compound & symmetry & system & method & remark & mean Fermi velocity [×10⁵ m/s] \\
\hline
L12 In$_{3}$Y & - & structure optimized with r2SCAN & HSE06 & - & 10.4 \\
Zn$_{4}$Pd$_{13}$La$_{6}$ & Im-3m & structure optimized with r2SCAN & r2SCAN & - & 3.88 \\
Cu$_{4}$CaP$_{2}$ & P4$_{2}$/mnm & structure optimized with r2SCAN & HSE06 & - & 7.09 \\
Zr2Rh & I4/mcm & r2SCAN structure & PBEsol & the lattice has imaginary phonons at 295 K in one or more functionals & 2.75 \\
Al$_{6}$Ru & Cmcm & crystal structure from r2SCAN, cell edges b, a, c in order of increasing length & LAK & - & 5.87 \\
shandite (Pb$_{2}$Ni$_{3}$S$_{2}$) & - & structure optimized with r2SCAN & HSE06 & - & 5.93 \\
ZrPtAl & P-62c & r2SCAN structure & r2SCAN + SOC & - & 2.41 \\
PdSrSi & P2$_{1}$3 & structure optimized with r2SCAN & HSE06 & - & 6.29 \\
Hf5CuPb3 & P63/mcm & r2SCAN structure & PBEsol & - & 3.16 \\
Heusler GaVNi$_{2}$ & - & structure optimized with r2SCAN & PBEsol & the lattice has imaginary phonons at 295 K in one or more functionals & 2.57 \\
CaAgBi & P63/mmc & r2SCAN structure & LAK & without dispersion, so weakly bound layers or chains may lie too far apart; its Fermi surface is small, so slight doping could change this greatly & 3.86 \\
ZnNi$_{2}$La$_{2}$ & Immm & r²SCAN geometry, a < b < c setting & r2SCAN & - & 3.77 \\
LaNiPO & P4/nmm & r2SCAN structure & LAK & - & 5.60 \\
Ag$_{2}$Sr & Imma & r²SCAN geometry, a < b < c setting & PBEsol & - & 7.56 \\
2H-CaGe$_{2}$ & - & structure optimized with r2SCAN & r2SCAN & - & 5.12 \\
Al$_{9}$Ni$_{2}$Ba & P6/mmm & structure optimized with r2SCAN & PBEsol & - & 6.08 \\
LaMg2Ni & Cmcm & r2SCAN structure, axes a < c < b & LAK & - & 4.15 \\
beta-SrSi$_{2}$ & - & structure optimized with r2SCAN & PBEsol & - & 6.26 \\
Al$_{9}$Ni$_{2}$Sr & P6/mmm & structure optimized with r2SCAN & HSE06 & - & 7.85 \\
CaSb2 & P21/m & r2SCAN structure, axes b < a < c & PBEsol & without dispersion, so weakly bound layers or chains may lie too far apart & 5.82 \\
Cu$_{4}$Lu$_{3}$Si$_{4}$ & Immm & r²SCAN geometry, a < b < c setting & PBEsol & - & 6.03 \\
Ga$_{3}$Co & P4$_{2}$/mnm & structure optimized with r2SCAN & r2SCAN & - & 4.44 \\
Bi$_{3}$Se$_{4}$ & R-3m & structure optimized with r2SCAN & LAK & without dispersion, so weakly bound layers or chains may lie too far apart & 5.47 \\
filled skutterudite Pt$_{4}$BaGe$_{12}$ & - & structure optimized with r2SCAN & r2SCAN + SOC & - & 4.21 \\